compound, space group, functional, volume per atom [A^3/atom]
MnPd2Ga, Fm-3m, MACE-MPA-0 (machine-learned potential), 15